Calculated properties

- hexagonal MoInS2 [P-6m2, hexagonal]: DFT (r2SCAN) mean atomic volume 20.5 Å3/atom